First-principles data

Task: estimate the r²SCAN+rVV10 result for polar orthorhombic (Pca21) Hf0.5Zr0.5O2 with Al on 3.12% of the cation sites and Ta on 3.12% of the cation sites (stress-free, one quasi-random Hf15Zr15AlTaO64 cell) (remark: not checked against measurements).
Answer: cell length a 5.248 Å, cell parameter b 5.022 Å and lattice parameter c 5.051 Å

Task: estimate the transition-state theory on ωB97M(2)//PBE0-D3(BJ) result for the gas-phase reaction AlMeCl2 + NH3 → AlCl2(NH2) + CH4 (remark: not checked against measurements; the barrier from the reactants' complex may be much higher).
Answer: base-10 logarithm of the per-molecule reaction rate in s⁻¹ at 200 °C and p(co-reactant) = 100 Pa -0.2, base-10 logarithm of the per-molecule reaction rate in s⁻¹ at 300 °C and p(co-reactant) = 100 Pa 0.3 and base-10 logarithm of the per-molecule reaction rate in s⁻¹ at 400 °C and p(co-reactant) = 100 Pa 0.6

Q: What does optB88-vdW//r²SCAN+rVV10 give for the reaction MoCl5 → MoCl4* + Cl* at a full inhibitor layer of bis(dimethylamino)dimethylsilane (bound by SiMe2(NMe2)2 + H* → SiC4H12N* + C2H7N; 2.3 per nm²), less one molecule per cell, on hydroxylated monoclinic ZrO2(-111), with 4.5 bridging OH per nm² (1.33 nm² cell) (remark: not checked against measurements; from a constrained structure, not a true saddle)?
A: The transition-state energy referenced to the reactants at infinite separation is -2.56 eV, the E_a from the adsorbed state is 0.80 eV and the transition-state energy difference between the inhibited and uninhibited surfaces (inhibited − uninhibited, each at its best site) is 0.16 eV.

Task: estimate the optB88-vdW//rev-vdW-DF2 result for an adlayer of TiCp on Si/Ti-terminated C54-TiSi2(131) (axes a < b < c) (in-plane cell area 1.11 nm²) (remark: not checked against measurements; at best metastable in rev-vdW-DF2).
Answer: E_f per adsorbate at 5.4 nm⁻² (average, referenced to Ti(s), CH4(g) and H2(g)) 4.52 eV

Q: What does DFT-HSE06 give for a pair made of an Al dopant on a Hf site and a N dopant on an O site in monoclinic hafnium oxide (charge +1, spin 1/2, on the O site with 3 Hf at a mean 2.08 Å, about C1 symmetry, nucleus: Al with 4 O at 1.86 to 1.89 Å and 1 N at 1.88 Å, part of the defect, 1.88 Å from the atom with the most spin) (remark: this charge is never the stable one; the isotropic part lacks core polarization)?
A: The ²⁷Al Fermi contact coupling A_iso is -29.0 MHz and the ²⁷Al anisotropic hyperfine constant b (A∥ = a + 2b) is 1.21 MHz.

Task: estimate the CCSD(T)//ωB97X-D3(BJ) result for the gas-phase DEA reaction COBr2 + e⁻ → CBr2⁻ + O (remark: not checked against measurements).
Answer: 0 K thermochemical threshold energy 5.25 eV

Q: What does r²SCAN-D4//PBE0-D3(BJ) give for the gas-phase reaction SiCl4 + H2O → SiCl3(OH) + HCl?
A: The reaction enthalpy at 298 K is -21.3 kJ/mol.

Q: What does scalar-relativistic CCSD(T) give for an isolated neutral Te–Cs atom pair (collision: head-on, energy: CM frame, electronic state: lowest found) (remark: not checked against measurements)?
A: The distance of closest approach at 1 eV is 2.399 Å, the distance of closest approach at 3 eV is 2.255 Å, the distance of closest approach at 10 eV is 1.992 Å, the distance of closest approach at 30 eV is 1.682 Å, the distance of closest approach at 100 eV is 1.333 Å and the distance of closest approach at 300 eV is 1.032 Å.

Q: What does DFT-r2SCAN give for an O atom (bonded to 2 In and 2 Ga; to 2 In and 1 Ga without the defect; 3.24 Å from the defect) at an O vacancy holding one H (charge -1; as H on metal; the missing O was bonded to 2 In and 1 Ga; nearest metals In at 1.9 Å, In at 2.1 Å, Ga at 2.9 Å, In at 3.1 Å and Ga at 3.2 Å) in amorphous oxide with a metal composition of In:Ga:Zn = 4:2:3 (remark: not checked against measurements; a learned potential made the glass; it may ionize in a larger cell; metals trap two of the electrons, and in HSE06 such forms are almost never as stable as charge +1; includes a lasting rearrangement of the glass; without the cell's charged background, about 0.2 eV higher per unit of positive charge; with the core hole its sign may differ)?
A: The initial-state O 1s core-level shift (CLS) from the mean O binding energy in the defect-free film is 0.34 eV and the initial-state contribution to the O 1s binding energy shift, referenced to the same atom with no defect present is 0.04 eV.

Task: estimate the transition-state theory on r²SCAN+rVV10 result for the reaction Hf(NMe2)4 → C8H23HfN4* + H* (by C-H scission; Hf(NMe2)4 = tetrakis(dimethylamido)hafnium) at a full inhibitor layer of aniline (bound by aniline → C6H6N* + ½ H2; 2.0 per nm²) on bare tungsten(110) (1.48 nm² slab cell, gas phase at 10 Pa) (remark: not checked against measurements; its electronic state is in doubt; with estimated vibrations).
Answer: activation energy for reaction out of the adsorbed state from the Arrhenius equation at 250 °C 0.34 eV, log10(A / s⁻¹) for the reaction from the adsorbed state at 250 °C 8.5 and common logarithm of the forward reaction rate coefficient (per second, from the adsorbed state) at 250 °C 5.3

Task: estimate the DFT-r2SCAN result for Al on Ga's site next to a vacancy of O in InGaZnO4 (P2/m) (with its cations ordered, on the O site with 2 Ga + 2 Zn neighbours at a mean 1.99 Å, net spin 1 μB at charge +1 and 0 μB at charge 0, in a metastable form at charge +1) (remark: one charge is never the lowest (negative U); the pair isn't bound at some charges; this method missed its lab check).
Answer: donor level (+1/0) above E_v 1.21 eV and donor level (+1/0) below E_c 0.58 eV

Task: estimate the DFT-HSE06 result for interstitial F in beta-Ga2O3 (C2/m) (remark: a lower state may be missing; this method missed its lab check).
Answer: minimum stable charge state -1 e

Q: What does r²SCAN+rVV10//rev-vdW-DF2 give for CH3CH2CH2CH3 adsorbed on the NiSi (010) facet terminated by nickel and silicon (b axis shortest, c axis longest) (remark: the same calculation in rev-vdW-DF2 missed its lab check on binding energies)?
A: The adsorption Gibbs free energy ΔG_ads(T, p) at T = 200 °C and p = 10 Pa, harmonic approximation is 0.67 eV, the adsorption Gibbs free energy ΔG_ads(T, p) at T = 300 °C and p = 10 Pa, harmonic approximation is 0.89 eV and the adsorption Gibbs free energy ΔG_ads(T, p) at T = 400 °C and p = 10 Pa, harmonic approximation is 1.11 eV.

Task: estimate the PBE0-D3(BJ) result for gaseous Ta(CH2Ph)Cl4.
Answer: interatomic distance between the central tantalum atom and the carbon atom of the ligand 2.170 Å, shortest Ta-Cl bond length (center to ligand) 2.277 Å, d_max(Ta-Cl), center to ligand 2.320 Å, central Ta atomic charge from intrinsic atomic orbitals 1.34 e and Bader partial charge on the Ta centre 2.51 e

Q: What does RPBE + harmonic transition-state theory give for N migration by the interstitial mechanism in Fe (Im-3m) (ferromagnetic) (remark: this method missed its lab check on diffusivities)?
A: The log10 diffusivity (m²/s, T = 100 °C) is -17.4, the log10 diffusivity (m²/s, T = 400 °C) is -12.8, the log10 diffusivity (m²/s, T = 800 °C) is -10.6, the diffusion activation energy Q (from the slope of the Arrhenius plot at 400 °C) is 0.77 eV and the common logarithm of the diffusion frequency factor D₀ in m²/s at 400 °C is -7.0.

Q: What does DD-RSH-CAM give for a Na dopant on a Li site in ferroelectric lithium tantalate (remark: the carriers may be the host's own; a charge may not be stable)?
A: The transition level (+4/+3) above E_v is 1.41 eV and the transition level (+4/+3) below E_c is 5.21 eV.

Task: estimate the CCSD(T)//PBE0-D3(BJ) result for the gas-phase reaction SeCl(SH) → SeCl + SH (remark: not checked against measurements).
Answer: bond dissociation enthalpy (BDE) at 298 K 230.3 kJ/mol

Q: What does ωB97X-D3(BJ) give for gaseous BH3(SMe2)⁺ (doublet, cation of: (dimethyl sulfide)trihydridoboron)?
A: The largest H–B–S bond angle is 119 deg.

Task: estimate the PBEsol on HSE06 geometries result for the nitrogen–vacancy centre in cubic diamond (carbon) (charge -2, spin 1/2, about Cs symmetry, nucleus: C with 4 C at 1.51 to 1.56 Å, 1.51 Å from the atom with the most spin, mean of 2 alike).
Answer: isotropic HFCC for ¹³C -6.51 MHz, dipolar part of the ¹³C hyperfine interaction, (A∥ − A_iso)/2 1.59 MHz and net spin within the atom's Voronoi cell 0.010 electrons

Task: estimate the r²SCAN+rVV10 result for the reaction Al* + 3 F* + 3 Hhfac(g) → Al vacancy + Al(hfac)3(g) + 3 HF(g) at a top Al atom (originally bonded to 2 O and 2 F) on amorphous Al2O3 (7.2 F nm⁻²) (surface area of 1.11 nm² per cell) (remark: this method missed its lab check on which materials etch; one patch of a glass that a learned potential made; the surface is metastable, as it has a lower form).
Answer: overall reaction energy per atom removed 1.77 eV

Task: estimate the r²SCAN-D4//ωB97X-D3(BJ) result for the gas-phase dissociative electron attachment e⁻ + Sn(iPr)(NMe2) → Sn(iPr)⁻ + NMe2 (remark: not checked against measurements).
Answer: 0 K thermochemical threshold energy 1.39 eV

Q: What does PBEsol on HSE06 geometries give for Ge on Si's site next to a vacancy of Si in beta-Si3N4 (P63/m) (charge -1, spin 1/2, about C1 symmetry, nucleus: Si with 4 N at 1.69 to 1.75 Å, 1.69 Å from the atom with the most spin)?
A: The net spin within the atom's Voronoi cell is 0.001 electrons.

Task: estimate the transition-state theory on optB88-vdW//r²SCAN+rVV10 result for the reaction Mo(CO)6 → Mo(CO)5* + CO* at a full inhibitor layer of C6H6 (bound by C6H6 → C6H5* + ½ H2; 2.6 per nm²), less one molecule per cell, on bare Mo(110) (1.54 nm² cell, gas at 10 Pa) (remark: not checked against measurements; no saddle was found; the product can fall back, so it assumes a further step that takes 1 s; the products lie above the transition state; with estimated vibrations).
Answer: log10 of the net rate per site in s⁻¹ at 150 °C, for this reaction in the absence of competing ones -0.4, log10 of the net rate per site in s⁻¹ at 250 °C, for this reaction in the absence of competing ones -0.3 and log10 of the net rate per site in s⁻¹ at 350 °C, for this reaction in the absence of competing ones -0.3

Task: estimate the RPBE result for Mo_6 cluster adsorbed on Rh(111) (most favorable adsorption geometry found, cluster unreacted with the surface) (remark: the same calculation in r2SCAN+rVV10 missed its lab check).
Answer: E_b = [n E_adatom/slab − E_cluster/slab − (n − 1) E_slab]/n 0.39 eV, adatom detachment energy (one atom, final state an isolated adatom) 0.47 eV, energy per atom above the bulk-metal reference 0.93 eV, E_b/n relative to isolated gas-phase atoms (positive = bound) 4.72 eV and energy to split into supported clusters of 3 and 3 atoms 0.48 eV

Task: estimate the HISS + transition-state theory with r²SCAN prefactors result for O-site vacancy in 2:1 Ga:Zn amorphous oxide (cation atomic ratio) (168-atom supercell, sample 4) (remark: a learned potential made the glass; not checked against measurements).
Answer: log10 of the defect diffusivity in cm²/s, charge +2, 100 °C -21.8, log10 of the defect diffusivity in cm²/s, charge +2, 200 °C -17.5, log10 of the defect diffusivity in cm²/s, charge +2, 300 °C -14.8 and log10 of the defect diffusivity in cm²/s, charge +2, 400 °C -12.8

Q: What does DFT (LDA) give for rock salt-type GaN:Mg,Zr (16.7% Mg, 16.7% Zr, relative to all cations) (fully relaxed Ga32Mg8Zr8N48 supercell, one special quasi-random structure) (remark: not checked against measurements)?
A: The cell length a is 4.280 Å.

Q: What does HSE06-D3//r²SCAN+rVV10 give for adsorbed HI on amorphous SiO2 at an OH coverage of 4.1 groups per nm² (molecular adsorbate, areal density 0.69 nm⁻²) (remark: the same calculation in r2SCAN+rVV10 missed its lab check; one small patch, and a learned potential made the glass; the surface is metastable, as it has a lower form)?
A: The E_slab+ads − E_slab − E_ads,free is -0.53 eV.

Q: What does LC-ωPBE-D3(BJ)/SMD//B3LYP-D4 give for Si–Ge bond cleavage in SiH2(GeH3)-GeH3 (a cluster model of SiGe) by NH3 in aqueous solution (direct mechanism with no adduct intermediate, 3 additional explicit waters, etchant concentration 1 mol/L) (remark: this method missed its lab check; the change with temperature is unreliable; ωB97M-V's barriers for Ge and SiGe are far above those from measured etch rates)?
A: The common logarithm of the transition-state theory (TST) rate per bond per second in 1 molar etchant at 80 °C is -8.4.

Task: estimate the DD-PBE0 on r²SCAN+rVV10 geometries result for perovskite-type SrTiO3 co-doped on the Ti sublattice with 1 Ga and 1 Nb per 8 formula units (most stable configuration found, fully relaxed cell, P1 symmetry) (remark: not checked against measurements).
Answer: calculated E_g 3.53 eV

Task: estimate the PBEsol (partly with r²SCAN force constants) + T-matrix and Boltzmann transport result for a C dopant on a Sb site in zinc-blende gallium antimonide (q = -1, n_def = 1 × 10²⁰ cm⁻³, no scattering by free carriers) (remark: the same calculation in r2SCAN missed its lab check on dopants that give free carriers; the defect's scattering is probably a little low; the host's gap nearly or wholly closes in this functional).
Answer: 200 K lattice thermal conductivity 25.5 W/m·K, 400 K lattice thermal conductivity 14.0 W/m·K and 600 K lattice thermal conductivity 9.27 W/m·K

Task: estimate the ωB97M-V//ωB97X-D3(BJ) result for gaseous Rh(CO)(CNMe)⁺ (singlet, cation of: carbonyl(methyl isocyanide)rhodium) (remark: a ground state's spin is unsure).
Answer: relative electronic energy of the triplet (singlet = 0) -0.06 eV

Q: What does B2GP-PLYP-D3(BJ)//ωB97X-D3(BJ) give for the gas-phase dissociative ionization e⁻ + ReI4 → ReI3⁺ + I + 2 e⁻ (remark: not checked against measurements)?
A: The 0 K thermochemical threshold energy is 9.93 eV.